TlNi2IrO6 (R3), 193Ir Mössbauer parameters by DFT (r2SCAN) → isomer shift (IS) at the Ir site relative to Ir metal -0.30 mm/s
IrPtGe4 (I41/amd), 193Ir Mössbauer spectrum by DFT (r2SCAN) → isomer shift (IS) at the Ir site relative to Ir metal 0.30 mm/s